formula  space group  system  theory  result
Sc8CN3  R-3m  compare: mixture  DFT (LDA)  volume V calculated within the local density approximation (LDA) 15.43 Å3/atom; E_form calculated within the LDA -1.297 eV/atom
Sr3Au2  R-3  neutral Sr vacancy, Sr-rich  DFT (r2SCAN)  energy of formation 0.72 eV
Pb3Zr5As  P6_3/mcm  -  DFT (r2SCAN)  magnetic moment per atom 0.00 μB per atom
Sn4Cu9Ca  I4/mcm  -  DFT (r2SCAN)  theoretical VBM–CBM gap 0.00 eV
Cu2OsHf3  P4/mmm  -  DFT (r2SCAN)  FM stabilisation energy against the most favourable competing order -12 meV per magnetic atom
ordered TiGe0.125Si0.875  P-1  O in an interstitial position  DFT (r2SCAN)  binding energy (BE) of one additional O atom 1.61 eV; V(host + one O atom) − V(host) 10.3 Å^3; change in total cell magnetisation on addition of one oxygen atom 0.00 μ_B
Zr3SiN2(10-12) surface  P6_3/mmc  -  DFT (r2SCAN)  specific surface energy 1.71 J/m²
V2O11Se2  C2/c  -  DFT (r2SCAN)  formation energy from the elements -1.43 eV/atom
Sn11CaBa4O16  Pm  -  r²SCANh  volume per atom 19.5 Å3/atom
CoScPO(102) surface  P4/nmm  -  RPBE  DFT-RPBE adsorption energy E_ads of O -0.74 eV; DFT-RPBE adsorption energy E_ads of N -0.13 eV; difference in energy of adsorption (N minus O) at the GGA-RPBE level 0.613 eV
GaNb3Si(001) surface  Cmmm  -  the study of adsorption in HSE06+D4 (starting from r²SCAN's structures)  ΔE_H* (HSE06+D4) -1.156 eV
NaRbSe2O7  P-1  -  DD-r²SCANH with spin-orbit coupling  offset of the lowest direct gap above the band gap computed with DD-r²SCANH 0.04 eV
NbSr2O4  Cmce  -  DFT (r2SCAN)  formation energy from the elements -3.04 eV/atom
La5Sb3  P63/mcm  (10-12) surface  r²SCAN+rVV10  specific surface energy 0.92 J/m²
Mg4GeN4  P-1  -  hybrid DFT (HSE06)  formation energy from the elements -0.69 eV/atom
In2CdRu  P4_2/mnm  -  r²SCAN+rVV10  largest local moment 0.47 μ_B; saturation magnetization 0.08 T; Fermi-level spin polarization magnitude 24 %; FM stabilisation energy against the most favourable competing order 5 meV per magnetic atom